Crystal  Symmetry  System  Theory  Result
cubic Al2LiNZr3  No. 227  -  a learned potential, on slabs that it relaxed and DFT didn't  Wulff-averaged surface energy from slabs optimized by a machine learning interatomic potential without DFT relaxation 1.86 J/m^2; area fraction of the dominant facet family in the Wulff shape (MLIP-relaxed slabs, no DFT relaxation) 57 %; Wulff shape flatness (MLIP-relaxed slabs, no DFT relaxation) 1; elongation of the equilibrium crystal shape from slabs relaxed with a machine-learned potential rather than DFT 1; Wulff particle sphericity Ψ (surface slabs relaxed by a machine-learning force field, not DFT) 0.95
monoclinic AgRh2Te4  No. 12  -  a learned potential, on slabs that it relaxed and DFT didn't  Wulff-averaged surface energy from slabs optimized by a machine learning interatomic potential without DFT relaxation 0.71 J/m^2; area fraction of the dominant facet family in the Wulff shape (MLIP-relaxed slabs, no DFT relaxation) 22 %; Wulff shape flatness (MLIP-relaxed slabs, no DFT relaxation) 1.45; elongation of the equilibrium crystal shape from slabs relaxed with a machine-learned potential rather than DFT 1.1; Wulff particle sphericity Ψ (surface slabs relaxed by a machine-learning force field, not DFT) 0.91
cubic CuF6Li3  No. 206  -  a learned potential, on slabs that it relaxed and DFT didn't  Wulff-averaged surface energy from slabs optimized by a machine learning interatomic potential without DFT relaxation 0.64 J/m^2; area fraction of the dominant facet family in the Wulff shape (MLIP-relaxed slabs, no DFT relaxation) 33 %; Wulff shape flatness (MLIP-relaxed slabs, no DFT relaxation) 1; elongation of the equilibrium crystal shape from slabs relaxed with a machine-learned potential rather than DFT 1; Wulff particle sphericity Ψ (surface slabs relaxed by a machine-learning force field, not DFT) 0.97
tetragonal In2KPt2  No. 139  face: (0 0 1)  a learned potential, on slabs that it relaxed and DFT didn't  Wulff-averaged surface energy from slabs optimized by a machine learning interatomic potential without DFT relaxation 0.88 J/m^2; area fraction of the dominant facet family in the Wulff shape (MLIP-relaxed slabs, no DFT relaxation) 31 %; Wulff shape flatness (MLIP-relaxed slabs, no DFT relaxation) 1.06; elongation of the equilibrium crystal shape from slabs relaxed with a machine-learned potential rather than DFT 1; Wulff particle sphericity Ψ (surface slabs relaxed by a machine-learning force field, not DFT) 0.96; {001} contribution to the surface area of the equilibrium crystal shape (ECS), from slabs optimized with an ML potential rather than DFT 5 %
trigonal In2Se (diindium selenide)  No. 164  -  a learned potential, on slabs that it relaxed and DFT didn't  Wulff-averaged surface energy from slabs optimized by a machine learning interatomic potential without DFT relaxation 0.38 J/m^2; area fraction of the dominant facet family in the Wulff shape (MLIP-relaxed slabs, no DFT relaxation) 35 %; Wulff shape flatness (MLIP-relaxed slabs, no DFT relaxation) 1; elongation of the equilibrium crystal shape from slabs relaxed with a machine-learned potential rather than DFT 1.02; Wulff particle sphericity Ψ (surface slabs relaxed by a machine-learning force field, not DFT) 0.97
tetragonal Ba3O5V  No. 123  -  a learned potential, on slabs that it relaxed and DFT didn't  Wulff-averaged surface energy from slabs optimized by a machine learning interatomic potential without DFT relaxation 0.71 J/m^2; area fraction of the dominant facet family in the Wulff shape (MLIP-relaxed slabs, no DFT relaxation) 40 %; Wulff shape flatness (MLIP-relaxed slabs, no DFT relaxation) 1.35; elongation of the equilibrium crystal shape from slabs relaxed with a machine-learned potential rather than DFT 1; Wulff particle sphericity Ψ (surface slabs relaxed by a machine-learning force field, not DFT) 0.87
Ir3Ge7  Im-3m  -  a learned potential, on slabs that it relaxed and DFT didn't  Wulff-averaged surface energy from slabs optimized by a machine learning interatomic potential without DFT relaxation 1.39 J/m^2; area fraction of the dominant facet family in the Wulff shape (MLIP-relaxed slabs, no DFT relaxation) 90 %; Wulff shape flatness (MLIP-relaxed slabs, no DFT relaxation) 1; elongation of the equilibrium crystal shape from slabs relaxed with a machine-learned potential rather than DFT 1; Wulff particle sphericity Ψ (surface slabs relaxed by a machine-learning force field, not DFT) 0.96
NaNi2O4  P21/m  -  a learned potential, on slabs that it relaxed and DFT didn't  Wulff-averaged surface energy from slabs optimized by a machine learning interatomic potential without DFT relaxation 0.78 J/m^2; area fraction of the dominant facet family in the Wulff shape (MLIP-relaxed slabs, no DFT relaxation) 44 %; Wulff shape flatness (MLIP-relaxed slabs, no DFT relaxation) 1.38; elongation of the equilibrium crystal shape from slabs relaxed with a machine-learned potential rather than DFT 1; Wulff particle sphericity Ψ (surface slabs relaxed by a machine-learning force field, not DFT) 0.85
cubic Ni8Sc3Si4  No. 225  -  a learned potential, on slabs that it relaxed and DFT didn't  Wulff-averaged surface energy from slabs optimized by a machine learning interatomic potential without DFT relaxation 2.12 J/m^2; area fraction of the dominant facet family in the Wulff shape (MLIP-relaxed slabs, no DFT relaxation) 56 %; Wulff shape flatness (MLIP-relaxed slabs, no DFT relaxation) 1; elongation of the equilibrium crystal shape from slabs relaxed with a machine-learned potential rather than DFT 1; Wulff particle sphericity Ψ (surface slabs relaxed by a machine-learning force field, not DFT) 0.97
hexagonal Co3NaSe3  No. 176  -  a learned potential, on slabs that it relaxed and DFT didn't  Wulff-averaged surface energy from slabs optimized by a machine learning interatomic potential without DFT relaxation 0.41 J/m^2; area fraction of the dominant facet family in the Wulff shape (MLIP-relaxed slabs, no DFT relaxation) 46 %; Wulff shape flatness (MLIP-relaxed slabs, no DFT relaxation) 1; elongation of the equilibrium crystal shape from slabs relaxed with a machine-learned potential rather than DFT 2.13; Wulff particle sphericity Ψ (surface slabs relaxed by a machine-learning force field, not DFT) 0.89
tetragonal Ag12Te  No. 129  -  a learned potential, on slabs that it relaxed and DFT didn't  Wulff-averaged surface energy from slabs optimized by a machine learning interatomic potential without DFT relaxation 0.90 J/m^2; area fraction of the dominant facet family in the Wulff shape (MLIP-relaxed slabs, no DFT relaxation) 32 %; Wulff shape flatness (MLIP-relaxed slabs, no DFT relaxation) 1.58; elongation of the equilibrium crystal shape from slabs relaxed with a machine-learned potential rather than DFT 1; Wulff particle sphericity Ψ (surface slabs relaxed by a machine-learning force field, not DFT) 0.92
trigonal S12Se2Zr7  No. 147  -  a learned potential, on slabs that it relaxed and DFT didn't  Wulff-averaged surface energy from slabs optimized by a machine learning interatomic potential without DFT relaxation 0.41 J/m^2; area fraction of the dominant facet family in the Wulff shape (MLIP-relaxed slabs, no DFT relaxation) 59 %; Wulff shape flatness (MLIP-relaxed slabs, no DFT relaxation) 3.73; elongation of the equilibrium crystal shape from slabs relaxed with a machine-learned potential rather than DFT 1; Wulff particle sphericity Ψ (surface slabs relaxed by a machine-learning force field, not DFT) 0.72
cubic CaLaPt4  No. 216  face: (1 0 0)  a learned potential, on slabs that it relaxed and DFT didn't  Wulff-averaged surface energy from slabs optimized by a machine learning interatomic potential without DFT relaxation 1.79 J/m^2; area fraction of the dominant facet family in the Wulff shape (MLIP-relaxed slabs, no DFT relaxation) 27 %; Wulff shape flatness (MLIP-relaxed slabs, no DFT relaxation) 1; elongation of the equilibrium crystal shape from slabs relaxed with a machine-learned potential rather than DFT 1; Wulff particle sphericity Ψ (surface slabs relaxed by a machine-learning force field, not DFT) 0.98; {100} contribution to the surface area of the equilibrium crystal shape (ECS), from slabs optimized with an ML potential rather than DFT 15 %
Heusler Cu2InSc  -  face: (1 0 0)  a learned potential, on slabs that it relaxed and DFT didn't  Wulff-averaged surface energy from slabs optimized by a machine learning interatomic potential without DFT relaxation 1.74 J/m^2; area fraction of the dominant facet family in the Wulff shape (MLIP-relaxed slabs, no DFT relaxation) 38 %; Wulff shape flatness (MLIP-relaxed slabs, no DFT relaxation) 1; elongation of the equilibrium crystal shape from slabs relaxed with a machine-learned potential rather than DFT 1; Wulff particle sphericity Ψ (surface slabs relaxed by a machine-learning force field, not DFT) 0.98; {100} contribution to the surface area of the equilibrium crystal shape (ECS), from slabs optimized with an ML potential rather than DFT 5 %
Li2SrCu2N2  P4/mbm  -  a learned potential, on slabs that it relaxed and DFT didn't  Wulff-averaged surface energy from slabs optimized by a machine learning interatomic potential without DFT relaxation 0.94 J/m^2; area fraction of the dominant facet family in the Wulff shape (MLIP-relaxed slabs, no DFT relaxation) 62 %; Wulff shape flatness (MLIP-relaxed slabs, no DFT relaxation) 1; elongation of the equilibrium crystal shape from slabs relaxed with a machine-learned potential rather than DFT 1.44; Wulff particle sphericity Ψ (surface slabs relaxed by a machine-learning force field, not DFT) 0.90
monoclinic B3O8Tc  No. 4  -  a learned potential, on slabs that it relaxed and DFT didn't  Wulff-averaged surface energy from slabs optimized by a machine learning interatomic potential without DFT relaxation 0.14 J/m^2; area fraction of the dominant facet family in the Wulff shape (MLIP-relaxed slabs, no DFT relaxation) 73 %; Wulff shape flatness (MLIP-relaxed slabs, no DFT relaxation) 3.18; elongation of the equilibrium crystal shape from slabs relaxed with a machine-learned potential rather than DFT 4.99; Wulff particle sphericity Ψ (surface slabs relaxed by a machine-learning force field, not DFT) 0.47
monoclinic BaO6Pt2Sr  No. 14  -  a learned potential, on slabs that it relaxed and DFT didn't  Wulff-averaged surface energy from slabs optimized by a machine learning interatomic potential without DFT relaxation 0.89 J/m^2; area fraction of the dominant facet family in the Wulff shape (MLIP-relaxed slabs, no DFT relaxation) 28 %; Wulff shape flatness (MLIP-relaxed slabs, no DFT relaxation) 1.08; elongation of the equilibrium crystal shape from slabs relaxed with a machine-learned potential rather than DFT 3.01; Wulff particle sphericity Ψ (surface slabs relaxed by a machine-learning force field, not DFT) 0.80
hexagonal Bi6C6CsGa3Hf12  No. 189  -  a learned potential, on slabs that it relaxed and DFT didn't  Wulff-averaged surface energy from slabs optimized by a machine learning interatomic potential without DFT relaxation 0.59 J/m^2; area fraction of the dominant facet family in the Wulff shape (MLIP-relaxed slabs, no DFT relaxation) 71 %; Wulff shape flatness (MLIP-relaxed slabs, no DFT relaxation) 4.59; elongation of the equilibrium crystal shape from slabs relaxed with a machine-learned potential rather than DFT 1; Wulff particle sphericity Ψ (surface slabs relaxed by a machine-learning force field, not DFT) 0.63
monoclinic O19V12  No. 3  -  a learned potential, on slabs that it relaxed and DFT didn't  Wulff-averaged surface energy from slabs optimized by a machine learning interatomic potential without DFT relaxation 0.86 J/m^2; area fraction of the dominant facet family in the Wulff shape (MLIP-relaxed slabs, no DFT relaxation) 58 %; Wulff shape flatness (MLIP-relaxed slabs, no DFT relaxation) 2.73; elongation of the equilibrium crystal shape from slabs relaxed with a machine-learned potential rather than DFT 1.01; Wulff particle sphericity Ψ (surface slabs relaxed by a machine-learning force field, not DFT) 0.76
Bi4Si3O12  I-43d  -  a learned potential, on slabs that it relaxed and DFT didn't  Wulff-averaged surface energy from slabs optimized by a machine learning interatomic potential without DFT relaxation 0.99 J/m^2; area fraction of the dominant facet family in the Wulff shape (MLIP-relaxed slabs, no DFT relaxation) 73 %; Wulff shape flatness (MLIP-relaxed slabs, no DFT relaxation) 1; elongation of the equilibrium crystal shape from slabs relaxed with a machine-learned potential rather than DFT 1; Wulff particle sphericity Ψ (surface slabs relaxed by a machine-learning force field, not DFT) 0.94
tetragonal I3LiY2  No. 139  face: (0 0 1)  a learned potential, on slabs that it relaxed and DFT didn't  Wulff-averaged surface energy from slabs optimized by a machine learning interatomic potential without DFT relaxation 0.26 J/m^2; area fraction of the dominant facet family in the Wulff shape (MLIP-relaxed slabs, no DFT relaxation) 64 %; Wulff shape flatness (MLIP-relaxed slabs, no DFT relaxation) 3.74; elongation of the equilibrium crystal shape from slabs relaxed with a machine-learned potential rather than DFT 1; Wulff particle sphericity Ψ (surface slabs relaxed by a machine-learning force field, not DFT) 0.70; {001} contribution to the surface area of the equilibrium crystal shape (ECS), from slabs optimized with an ML potential rather than DFT 64 %
tetragonal CsDyGe4Rh4  No. 123  -  a learned potential, on slabs that it relaxed and DFT didn't  Wulff-averaged surface energy from slabs optimized by a machine learning interatomic potential without DFT relaxation 0.84 J/m^2; area fraction of the dominant facet family in the Wulff shape (MLIP-relaxed slabs, no DFT relaxation) 54 %; Wulff shape flatness (MLIP-relaxed slabs, no DFT relaxation) 2.81; elongation of the equilibrium crystal shape from slabs relaxed with a machine-learned potential rather than DFT 1; Wulff particle sphericity Ψ (surface slabs relaxed by a machine-learning force field, not DFT) 0.79
Sr3Pt2Sb2IF  R3m  -  a learned potential, on slabs that it relaxed and DFT didn't  Wulff-averaged surface energy from slabs optimized by a machine learning interatomic potential without DFT relaxation 0.42 J/m^2; area fraction of the dominant facet family in the Wulff shape (MLIP-relaxed slabs, no DFT relaxation) 53 %; Wulff shape flatness (MLIP-relaxed slabs, no DFT relaxation) 2.53; elongation of the equilibrium crystal shape from slabs relaxed with a machine-learned potential rather than DFT 1; Wulff particle sphericity Ψ (surface slabs relaxed by a machine-learning force field, not DFT) 0.79
cubic ordered Mg0.75Hg0.25Te  No. 215  -  a learned potential, on slabs that it relaxed and DFT didn't  Wulff-averaged surface energy from slabs optimized by a machine learning interatomic potential without DFT relaxation 0.43 J/m^2; area fraction of the dominant facet family in the Wulff shape (MLIP-relaxed slabs, no DFT relaxation) 81 %; Wulff shape flatness (MLIP-relaxed slabs, no DFT relaxation) 1; elongation of the equilibrium crystal shape from slabs relaxed with a machine-learned potential rather than DFT 1; Wulff particle sphericity Ψ (surface slabs relaxed by a machine-learning force field, not DFT) 0.93